Calculated properties

Task: estimate the rev-vdW-DF2 result for titanium on the indium site (TiIn) in 3R-silver indium oxide (1/7 substitution) (remark: doubtful: it includes the strain energy of another functional's geometry).
Answer: substitution energy -3.81 eV

Task: estimate the HSE06 result for Sb substituting for Se (next to 1 Hg and 3 Mg) in MgHgSe2 [Pmn21] (1 in 16) (remark: doubtful: it includes the strain energy of another functional's geometry).
Answer: substitution energy 3.20 eV

Q: What does PBEsol give for lead on the gallium site (PbGa) (next to 3 Cu and 3 Ni) in Zr2Ni3CuGa2 [P3m1, #156] (1/8 substitution)?
A: The substitution energy is 1.42 eV.

Q: What does HSE06+D3(BJ) give for antimony on the selenium site (SbSe) (site 2 of 5) in Ga4Al4Te3Se5 [P3m1, #156] (1/20 substitution) (remark: doubtful: it includes the strain energy of another functional's geometry)?
A: The substitution energy is 2.52 eV.